DFT results

| formula | space group | case | method | remark | result |
|---|---|---|---|---|---|
| Cu2Cd0.5Mn0.5SnS4 | I-42m | random alloy | r2SCAN | - | E$_{form}$ -0.56 eV atom⁻¹ |
| B1 aluminum nitride | - | nickel at the aluminum position | r²SCAN with HSE06 band edges | - | FWHM at 300 K of the luminescence from electron capture by a centre of charge 0 0.65 eV |
| Dy2Be2GeO7 | P-421m | (101) surface, ending in BeO (out of BeO2) over O (out of BeO2) and DyO, from the bulk band edges | r2SCAN | 4f levels left out | ionization potential 7.49 eV |
| fluorite-type copper dialuminide | - | (100) slab, terminated by Cu over 2 Al | r2SCAN | - | vacuum work function 4.03 eV |
| calcium fluoride (CaF$_{2}$) | Fm-3m, cubic | hydrogen-fluorine pair (H$_\text{i}$–F$_\text{i}$) | HSE06 | - | metastable trap level E$_{t}$ − E$_{v}$ (−1/0) 7.86 eV; metastable trap depth E$_{c}$ − E$_{t}$ (−1/0) 1.59 eV; metastable trap level E$_{t}$ − E$_{v}$ (−2/−1) 6.05 eV; metastable trap depth E$_{c}$ − E$_{t}$ (−2/−1) 3.40 eV |
| AgCd$_{2}$AlS$_{4}$ | I-42m, tetragonal | aluminum vacancy | r²SCAN with HSE06 band edges | further charges may be stable | FWHM at 300 K of the luminescence from electron capture by a centre of charge 0 0.26 eV |
| monoclinic Cu2CdGeSeS3 (11-2) surface | Cm | outermost layer Se, subsurface Ge, from the bulk band edges | r2SCAN | - | ionization potential 5.17 eV |
| LiGeBO$_{4}$ | I-4, tetragonal | promethium at the lithium position | r²SCAN with HSE06 band edges | further charges may be stable; 4f levels left out | trap level E$_{t}$ − E$_{v}$ (0/+2) 4.42 eV; trap depth E$_{c}$ − E$_{t}$ (0/+2) 2.36 eV |
| alpha-quartz silicon dioxide | P3$_{2}$21, trigonal | vacancy-fluorine pair (V$_\text{O}$–F$_\text{O}$) | HSE06 | - | net spin moment at charge +1 0 μ_B; net spin moment at charge 0 1 μ_B; net spin moment at charge -1 0 μ_B |
| Li$_{4}$TaNb$_{3}$O$_{12}$ | R3, rhombohedral | tungsten at the tantalum position | r²SCAN with HSE06 band edges | further charges may be stable | E$_{ZPL}$ (hole capture, initial charge 0) 4.20 eV; d$_{FC}$ (hole capture, initial charge state 0) 0.63 eV; mean phonon energy ħω for hole capture at q = 0 62 meV; HR factor S, lower limit (h⁺ capture, charge state 0) 10.2; classical hole capture barrier (q = 0) 5.07 eV; peak emission energy E$_{em}$ for hole capture at charge 0 (if radiative) 3.57 eV |
| Zr$_{3}$SiO$_{8}$ | I-42m, tetragonal | nitrogen at the oxygen position, Wyckoff 8i, at 0.2 0.2 0.42 in direct coordinates | r²SCAN with HSE06 band edges | - | trap level E$_{t}$ − E$_{v}$ (+2/+3) 1.37 eV; trap depth E$_{c}$ − E$_{t}$ (+2/+3) 4.28 eV; trap level E$_{t}$ − E$_{v}$ (−1/0) 1.89 eV; trap depth E$_{c}$ − E$_{t}$ (−1/0) 3.76 eV |
| barium ditelluride (BaTe$_{2}$) | I4/mcm, tetragonal | arsenic at the tellurium position | r²SCAN+rVV10 with HSE06 band edges | - | no-phonon line energy for electron trapping by the defect in charge state 0 0.81 eV; relaxation energy E$_{rel}$ (electron capture, initial charge 0) 0.23 eV; mean phonon energy E$_{ph}$ for capture of an electron by the 0 charge state 13 meV; classical barrier for nonradiative electron capture in the 0 charge state 0.36 eV; PL peak position for radiative electron capture by the 0 charge state 0.58 eV; FWHM at 300 K of the luminescence from electron capture by a centre of charge 0 0.26 eV |
| AlGeS | R-3m, rhombohedral | - | r²SCAN+rVV10 | - | calculated monolayer band gap 0.70 eV; calculated lowest single-layer direct bandgap 0.94 eV |
| barium sulfate (BaSO$_{4}$) | Pnma, orthorhombic | (210) slab, terminated by O over O and BaSO$_{2}$, from the bulk band edges | r2SCAN | - | ionization potential 7.72 eV |
| Cd$_{2}$ZnO$_{3}$ | Imm2, orthorhombic | aluminum at the zinc position | r²SCAN with HSE06 band edges | further charges may be stable; Its formation energy is below zero at every Fermi level, so either the crystal takes up this defect in bulk, or a competing phase that would limit it isn't listed | trap level E$_{t}$ − E$_{v}$ (0/+1) 1.25 eV; trap depth E$_{c}$ − E$_{t}$ (0/+1) 0.01 eV |
| YNiSb | F-43m, cubic | selenium at the antimony position, growth conditions giving the lowest defect formation energy | r²SCAN with HSE06 band edges | - | formation energy for E$_{F}$ in the middle of the band gap 1.36 eV |
| Ge$_{0.756}$Cd$_{0.244}$Te | R3m, rhombohedral | random substitutional alloy | r²SCAN+rVV10 | - | average nearest-neighbor distance d(Ge–Te) 3.01 Å; average nearest-neighbor distance d(Cd–Te) 3.04 Å |
| IrP3O9 | P-1 | O vacancy, site 2i at 0.33 0.88 0.07 | r²SCAN with HSE06 band edges | further charges may be stable | number of unpaired electrons per defect of charge 0 0.00; number of unpaired electrons per defect of charge -1 1 |
| cubic potassium cesium antimonide | - | cesium antisite on the potassium site, growth conditions giving the lowest defect formation energy | r²SCAN+rVV10 with HSE06 band edges | - | formation energy for E$_{F}$ in the middle of the band gap 0.09 eV |
| LaPtGa | Pnma | (001) surface, ending in La over Pt | r2SCAN | - | direction-averaged surface stress (tensile positive) 2.4 N/m |
| half-Heusler HfIrSb | - | (100) slab, terminated by a half layer of Ir over HfSb | r2SCAN | - | surface formation energy 2.03 J/m^2 |
| Cd$_{3}$Se$_{2}$S | Cc, monoclinic | sulfur antisite on the cadmium site, Wyckoff position 4a (0.02, 0.42, 0.01) | DD-RSH-CAM | - | trap level E$_{t}$ − E$_{v}$ (−2/−1) 2.03 eV; trap depth E$_{c}$ − E$_{t}$ (−2/−1) 0.17 eV |
| ScWO$_{4}$ | Cmmm, orthorhombic | (010) slab, terminated by O over ScWO$_{2}$, from the bulk band edges | r²SCAN+U | - | electron affinity χ 4.51 eV |
| tetragonal barium tungstate | - | niobium at the tungsten position | r²SCAN with HSE06 band edges | - | number of unpaired electrons per defect of charge +2 1; number of unpaired electrons per defect of charge +1 0.00; number of unpaired electrons per defect of charge 0 1; number of unpaired electrons per defect of charge -1 0.00 |
| CaCo$_{0.25}$Mg$_{0.75}$Si$_{2}$O$_{6}$ | C2/c, monoclinic | random substitutional alloy | r²SCAN+U | - | E$_{form}$ -3.18 eV atom⁻¹ |
| BaPr$_{2}$MnS$_{5}$ | I4/mcm, tetragonal | (101) slab, terminated by a half layer of S over S and Pr, from the bulk band edges | HSE06 | 4f levels left out | electron affinity χ 3.89 eV |
| zinc-blende GeSi | F-43m, cubic | cerium at the germanium position, growth conditions giving the lowest defect formation energy | r²SCAN with HSE06 band edges | - | formation energy in the +2 charge state with the Fermi level at the valence band maximum 4.31 eV; formation energy in the 0 charge state with the Fermi level at the valence band maximum 4.33 eV; formation energy in the -1 charge state with the Fermi level at the valence band maximum 4.88 eV; formation energy in the -2 charge state with the Fermi level at the valence band maximum 6.21 eV; formation energy in the -3 charge state with the Fermi level at the valence band maximum 7.89 eV |
| rock-salt barium selenide | Fm-3m, cubic | barium vacancy, growth conditions giving the lowest defect formation energy | r²SCAN+rVV10 with HSE06 band edges | - | formation energy in the +2 charge state with the Fermi level at the valence band maximum 1.87 eV; formation energy in the -1 charge state with the Fermi level at the valence band maximum 3.39 eV; formation energy in the -2 charge state with the Fermi level at the valence band maximum 4.32 eV |
| Ga$_{2}$SbP | I-42d, tetragonal | (101) slab, terminated by Sb over Ga | r2SCAN | - | vacuum work function 4.37 eV |
| rock-salt CaO | Fm-3m | (210) surface, ending in half a plane of CaO over CaO, from the bulk band edges | r2SCAN | - | ionization potential 4.38 eV |
| Zr$_{4}$NiP | P4/mcc, tetragonal | (100) slab, terminated by Zr over Ni | r2SCAN | - | vacuum work function 3.00 eV |
| GdV$_{2}$Al$_{20}$ | Fd-3m, cubic | (110) slab, terminated by a half layer of VAl over 2 Al | r2SCAN | - | direction-averaged surface stress (tensile positive) 2.4 N/m |